compound	space group	system	method	result
Ru2Nb	Fd-3m	-	DFT-PBE	lattice parameter a 7.203 Å; volumetric mass density 10.49 g/cm³; mean nearest-neighbor separation 2.693 Å
YNbNiZn	Pm	-	DFT-PBE	lattice parameter a 3.341 Å; b 4.242 Å; lattice parameter c 5.285 Å; volumetric mass density 6.964 g/cm³; mean nearest-neighbor separation 2.606 Å; interaxial angle β in the conventional cell 103.1 degrees
ZrVMoN3	P3m1	at 4.5 GPa	DFT-PBE	lattice parameter a 3.057 Å; lattice parameter c 7.534 Å; volumetric mass density 7.627 g/cm³; mean nearest-neighbor separation 2.133 Å; mean Zr-site bond distance (CN = 6) 2.233 Å
Ca4RbAsO3	P-6m2	+1.6% axial strain in the [0001] direction	DFT-PBE	lattice parameter a 7.418 Å; lattice parameter c 4.791 Å; volumetric mass density 2.681 g/cm³; mean nearest-neighbor separation 2.402 Å; shortest O nearest-neighbour distance 2.187 Å; longest O bond length in the first coordination shell 2.239 Å
Sn2Si4C5Ge	P3m1	biaxial ε∥ = -2%, (0001) plane	rev-vdW-DF2	lattice parameter a 3.104 Å; lattice parameter c 19.38 Å; volumetric mass density 4.955 g/cm³; mean nearest-neighbor separation 1.987 Å; shortest Si nearest-neighbour distance 1.879 Å; longest Si bond length in the first coordination shell 1.905 Å
SnCoS3	R3c	nonmagnetic calculation	DFT-PBE	lattice parameter a 6.223 Å; lattice parameter c 16.28 Å; volumetric mass density 4.999 g/cm³; mean nearest-neighbor separation 2.356 Å
AuSbSSe	Amm2	-	DFT-PBEsol	lattice parameter a 3.813 Å; b 3.782 Å; lattice parameter c 11.78 Å; volumetric mass density 8.402 g/cm³; mean nearest-neighbor separation 2.639 Å; shortest Au nearest-neighbour distance 2.504 Å
ZrHfN2	R-3m	-	DFT-PBEsol	lattice parameter a 3.192 Å; lattice parameter c 15.74 Å; volumetric mass density 10.68 g/cm³; mean nearest-neighbor separation 2.246 Å; shortest N nearest-neighbour distance 2.230 Å; longest N bond length in the first coordination shell 2.294 Å